First-principles data

According to r²SCAN, orthorhombic Y2Ir3Al5 (Cmc21, orthorhombic) has an unscreened plasma frequency of 3.06 eV, a root-mean-square Fermi velocity of 3.81 ×10⁵ m/s, a figure of merit ρ_0λ of 21.1 ×10⁻¹⁶ Ω m², a minimum plasma frequency of 1.89 eV, a maximum plasma frequency of 4.26 eV and a resistivity × MFP along the best axis of 11.6 ×10⁻¹⁶ Ω m².
At the r²SCAN level, monoclinic Ba6Cu2Sn7 (C2/m, monoclinic) shows an unscreened plasma frequency of 2.44 eV, a root-mean-square Fermi velocity of 3.44 ×10⁵ m/s, a figure of merit ρ_0λ of 35.6 ×10⁻¹⁶ Ω m², a minimum plasma frequency of 1.01 eV, a maximum plasma frequency of 2.93 eV and a resistivity × MFP along the best axis of 23.8 ×10⁻¹⁶ Ω m².
According to r²SCAN, Zr2MnGa2 (P4/mbm) has an unscreened plasma frequency of 1.84 eV, a root-mean-square Fermi velocity of 1.67 ×10⁵ m/s, a figure of merit ρ_0λ of 26.9 ×10⁻¹⁶ Ω m², a minimum plasma frequency of 1.75 eV, a maximum plasma frequency of 2.01 eV and a resistivity × MFP along the best axis of 23.2 ×10⁻¹⁶ Ω m².
According to r²SCAN, tetragonal Rh5AgIn4 (P4/mmm, tetragonal) has an unscreened plasma frequency of 4.08 eV, a root-mean-square Fermi velocity of 5.89 ×10⁵ m/s, a figure of merit ρ_0λ of 19.4 ×10⁻¹⁶ Ω m², a minimum plasma frequency of 3.54 eV, a maximum plasma frequency of 4.32 eV and a resistivity × MFP along the best axis of 17.0 ×10⁻¹⁶ Ω m².
At the r²SCAN level, hexagonal SrPdZn (P63/mmc, hexagonal) shows an unscreened plasma frequency of 5.22 eV, a root-mean-square Fermi velocity of 8.14 ×10⁵ m/s, a figure of merit ρ_0λ of 15.2 ×10⁻¹⁶ Ω m², a minimum plasma frequency of 3.94 eV, a maximum plasma frequency of 5.76 eV and a resistivity × MFP along the best axis of 12.8 ×10⁻¹⁶ Ω m².
At the r²SCAN level, orthorhombic Rh2Cu3Zn3 (Pmmm, orthorhombic) shows an unscreened plasma frequency of 5.26 eV, a root-mean-square Fermi velocity of 7.18 ×10⁵ m/s, a figure of merit ρ_0λ of 12.9 ×10⁻¹⁶ Ω m², a minimum plasma frequency of 4.97 eV, a maximum plasma frequency of 5.46 eV and a resistivity × MFP along the best axis of 11.3 ×10⁻¹⁶ Ω m².
According to r²SCAN, Sr2NiRh3Ga4 (P-4m2) has an unscreened plasma frequency of 3.74 eV, a root-mean-square Fermi velocity of 5.01 ×10⁵ m/s, a figure of merit ρ_0λ of 18.4 ×10⁻¹⁶ Ω m², a minimum plasma frequency of 3.03 eV, a maximum plasma frequency of 4.04 eV and a resistivity × MFP along the best axis of 15.7 ×10⁻¹⁶ Ω m².
According to r²SCAN, orthorhombic TiIrO4 (Cmmm, orthorhombic) has an unscreened plasma frequency of 3.01 eV, a root-mean-square Fermi velocity of 3.10 ×10⁵ m/s, a figure of merit ρ_0λ of 17.4 ×10⁻¹⁶ Ω m², a minimum plasma frequency of 2.85 eV, a maximum plasma frequency of 3.17 eV and a resistivity × MFP along the best axis of 16.4 ×10⁻¹⁶ Ω m².
According to r²SCAN, tetragonal V3MnAl2 (P4mm, tetragonal) has an unscreened plasma frequency of 2.48 eV, a root-mean-square Fermi velocity of 3.04 ×10⁵ m/s, a figure of merit ρ_0λ of 25.3 ×10⁻¹⁶ Ω m², a minimum plasma frequency of 0.44 eV, a maximum plasma frequency of 3.02 eV and a resistivity × MFP along the best axis of 17.1 ×10⁻¹⁶ Ω m².
According to r²SCAN, hexagonal Mg4Ir2AlSi (P-6m2, hexagonal) has an unscreened plasma frequency of 5.08 eV, a root-mean-square Fermi velocity of 6.41 ×10⁵ m/s, a figure of merit ρ_0λ of 14.4 ×10⁻¹⁶ Ω m², a minimum plasma frequency of 1.77 eV, a maximum plasma frequency of 6.10 eV and a resistivity × MFP along the best axis of 10.5 ×10⁻¹⁶ Ω m².
According to r²SCAN, hexagonal Sc3Zr3MnBi2 (P-62m, hexagonal) has an unscreened plasma frequency of 1.46 eV, a root-mean-square Fermi velocity of 1.38 ×10⁵ m/s, a figure of merit ρ_0λ of 35.6 ×10⁻¹⁶ Ω m², a minimum plasma frequency of 1.26 eV, a maximum plasma frequency of 1.80 eV and a resistivity × MFP along the best axis of 25.0 ×10⁻¹⁶ Ω m².
According to r²SCAN, monoclinic Y2Ag3SnSe6 (C2/m, monoclinic) has an unscreened plasma frequency of 1.84 eV, a root-mean-square Fermi velocity of 4.01 ×10⁵ m/s, a figure of merit ρ_0λ of 61.4 ×10⁻¹⁶ Ω m², a minimum plasma frequency of 1.31 eV, a maximum plasma frequency of 2.07 eV and a resistivity × MFP along the best axis of 48.9 ×10⁻¹⁶ Ω m².
According to r²SCAN, monoclinic SrMg11Al (C2/m, monoclinic) has an unscreened plasma frequency of 4.42 eV, a root-mean-square Fermi velocity of 6.69 ×10⁵ m/s, a figure of merit ρ_0λ of 18.0 ×10⁻¹⁶ Ω m², a minimum plasma frequency of 4.00 eV, a maximum plasma frequency of 5.05 eV and a resistivity × MFP along the best axis of 14.6 ×10⁻¹⁶ Ω m².
According to r²SCAN, orthorhombic ErFeC2 (Amm2, orthorhombic) has an unscreened plasma frequency of 3.06 eV, a root-mean-square Fermi velocity of 3.27 ×10⁵ m/s, a figure of merit ρ_0λ of 18.4 ×10⁻¹⁶ Ω m², a minimum plasma frequency of 2.36 eV, a maximum plasma frequency of 3.69 eV and a resistivity × MFP along the best axis of 13.0 ×10⁻¹⁶ Ω m².
At the r²SCAN level, tetragonal Nb2NiZn (P4/mmm, tetragonal) shows an unscreened plasma frequency of 5.85 eV, a root-mean-square Fermi velocity of 4.70 ×10⁵ m/s, a figure of merit ρ_0λ of 7.45 ×10⁻¹⁶ Ω m², a minimum plasma frequency of 4.33 eV, a maximum plasma frequency of 6.47 eV and a resistivity × MFP along the best axis of 5.87 ×10⁻¹⁶ Ω m².
According to r²SCAN, Sc8As3PTe4 (R-3m) has an unscreened plasma frequency of 3.44 eV, a root-mean-square Fermi velocity of 4.66 ×10⁵ m/s, a figure of merit ρ_0λ of 20.3 ×10⁻¹⁶ Ω m², a minimum plasma frequency of 2.30 eV, a maximum plasma frequency of 3.88 eV and a resistivity × MFP along the best axis of 16.0 ×10⁻¹⁶ Ω m².
At the r²SCAN level, hexagonal Hf6ZnSb2 (P-62m, hexagonal) shows an unscreened plasma frequency of 2.80 eV, a root-mean-square Fermi velocity of 4.10 ×10⁵ m/s, a figure of merit ρ_0λ of 25.7 ×10⁻¹⁶ Ω m², a minimum plasma frequency of 1.73 eV, a maximum plasma frequency of 4.19 eV and a resistivity × MFP along the best axis of 11.5 ×10⁻¹⁶ Ω m².
At the r²SCAN level, tetragonal AcIrBeN (P4/nmm, tetragonal) shows an unscreened plasma frequency of 4.98 eV, a root-mean-square Fermi velocity of 7.61 ×10⁵ m/s, a figure of merit ρ_0λ of 16.7 ×10⁻¹⁶ Ω m², a minimum plasma frequency of 1.02 eV, a maximum plasma frequency of 6.06 eV and a resistivity × MFP along the best axis of 11.4 ×10⁻¹⁶ Ω m².
At the r²SCAN level, hexagonal Ca3Au2Pb3 (P-62m, hexagonal) shows an unscreened plasma frequency of 4.75 eV, a root-mean-square Fermi velocity of 7.03 ×10⁵ m/s, a figure of merit ρ_0λ of 18.0 ×10⁻¹⁶ Ω m², a minimum plasma frequency of 3.72 eV, a maximum plasma frequency of 6.32 eV and a resistivity × MFP along the best axis of 11.8 ×10⁻¹⁶ Ω m².
According to r2SCAN+rVV10, hexagonal BaAuSb (P-6m2, hexagonal) has an unscreened plasma frequency of 1.42 eV, a root-mean-square Fermi velocity of 4.30 ×10⁵ m/s, a figure of merit ρ_0λ of 157 ×10⁻¹⁶ Ω m², a minimum plasma frequency of 0.69 eV, a maximum plasma frequency of 1.67 eV and a resistivity × MFP along the best axis of 132 ×10⁻¹⁶ Ω m².
According to r²SCAN, orthorhombic ScZrNiCu (Amm2, orthorhombic) has an unscreened plasma frequency of 3.21 eV, a root-mean-square Fermi velocity of 3.00 ×10⁵ m/s, a figure of merit ρ_0λ of 15.5 ×10⁻¹⁶ Ω m², a minimum plasma frequency of 2.92 eV, a maximum plasma frequency of 3.49 eV and a resistivity × MFP along the best axis of 12.9 ×10⁻¹⁶ Ω m².
According to r²SCAN, orthorhombic Ta3Ir5 (Cmmm, orthorhombic) has an unscreened plasma frequency of 3.87 eV, a root-mean-square Fermi velocity of 4.13 ×10⁵ m/s, a figure of merit ρ_0λ of 15.9 ×10⁻¹⁶ Ω m², a minimum plasma frequency of 3.81 eV, a maximum plasma frequency of 3.95 eV and a resistivity × MFP along the best axis of 15.3 ×10⁻¹⁶ Ω m².
According to r²SCAN, zeta-Cu10Sn3 (P63/m, hexagonal) has an unscreened plasma frequency of 5.92 eV, a root-mean-square Fermi velocity of 9.70 ×10⁵ m/s, a figure of merit ρ_0λ of 14.2 ×10⁻¹⁶ Ω m², a minimum plasma frequency of 5.62 eV, a maximum plasma frequency of 6.06 eV and a resistivity × MFP along the best axis of 14.0 ×10⁻¹⁶ Ω m².
At the r²SCAN level, Mg3Al4 (R-3m) shows an unscreened plasma frequency of 7.56 eV, a root-mean-square Fermi velocity of 11.5 ×10⁵ m/s, a figure of merit ρ_0λ of 10.3 ×10⁻¹⁶ Ω m², a minimum plasma frequency of 6.75 eV, a maximum plasma frequency of 7.93 eV and a resistivity × MFP along the best axis of 9.53 ×10⁻¹⁶ Ω m².